Calculated properties

Crystal  Symmetry  Functional  Remark  Result
CdCu  P4/mmm, #123  r2SCAN  without LO-TO splitting  top zone-centre optical mode 165 cm-1
CaMgTe2  R-3m  PBEsol on HSE06 bands with spin–orbit coupling  -  one-third of the trace of the electron mobility tensor at 300 K 110.3 cm²/Vs; μe,ab (300 K) 104.0 cm²/Vs; electron mobility μe in the c direction at 300 K 122.9 cm²/Vs; mean electron mobility in the plane of strain at 300 K 104.0 cm²/Vs; out-of-plane electron mobility at 300 K under in-plane strain 122.9 cm²/Vs; orientation-averaged mobility of holes at 300 K 52.30 cm²/Vs